Simulation summary

At the DFT-PBEsol level, H at the Σ11 (332) symmetric tilt boundary about [1-10] in fcc Cu (GB solute coverage = 0.83 atoms nm⁻²) (remark: the same calculation in r2SCAN missed its lab check) shows a ΔE_seg of the lowest-energy segregation site vs. the most stable bulk Cu site (negative = favourable) of -0.11 eV.
At the DFT-r2SCAN level, H diffusion along the coincidence interface of Cu(111) with N-terminated wurtzite AlN(000-1) (13:9 heterointerface supercell, azimuthal angle 13.9°, misfit strain of -2.2% and -2.2% accommodated in AlN) (remark: this method missed its lab check; an idealized interface; some host atoms leave their sites in the lowest form; the cell's two interfaces act on each other across the thin layer) shows a segregation energy from the energetically most favorable site in bulk copper (negative if exothermic) of -1.05 eV.
According to DFT-r2SCAN, Si diffusion along the coincidence interface of Cu(111) with β-Si3N4(0001) (matched at 9:1 surface cells, rotated by 0°, Si3N4 strained by -0.3% and -0.3%) (remark: this method missed its lab check; an idealized interface) has a segregation energy from the energetically most favorable site in bulk copper (negative if exothermic) of -0.28 eV.
At the DFT-PBEsol level, S diffusion along the coincident-site Cu(111)/Al2O3(0001) heterointerface (Al-terminated α-Al2O3) (13:4 heterointerface supercell, azimuthal angle 13.9°, misfit strain of -4.2% and -4.2% accommodated in Al2O3) (remark: the same calculation in r2SCAN missed its lab check; an idealized interface; metastable, as the host can rebuild around the defect; the cell's two interfaces act on each other across the thin layer) shows a segregation energy from the energetically most favorable site in bulk copper (negative if exothermic) of -1.02 eV.
At the DFT-r2SCAN level, in-plane C diffusion along the coincidence interface between Cu(111) and Si-terminated 3C-SiC(111) (13:9 heterointerface supercell, azimuthal angle 13.9°, misfit strain of -1.4% and -1.4% accommodated in SiC) (remark: this method missed its lab check; an idealized interface) shows a segregation energy from the energetically most favorable site in bulk copper (negative if exothermic) of -0.48 eV.
At the DFT-PBEsol level, interphase-boundary diffusion of C along the coincidence-matched Cu(111)/Ru(0001) interface (commensurate 13:12 supercell, rotated 16.1°, with Ru strained -2.7%/-2.7%) (remark: the same calculation in r2SCAN missed its lab check; an idealized interface; metastable, as the host can rebuild around the defect) shows a segregation energy from the energetically most favorable site in bulk copper (negative if exothermic) of -1.98 eV.
At the DFT-PBEsol level, interphase-boundary diffusion of Mn along the coincidence-matched Cu(111)/Mo(110) interface (commensurate 10:8 supercell, rotated 5.3°, with Mo strained 0.3%/-1.7%) (remark: the same calculation in r2SCAN missed its lab check; an idealized interface) shows a segregation energy from the energetically most favorable site in bulk copper (negative if exothermic) of -0.24 eV.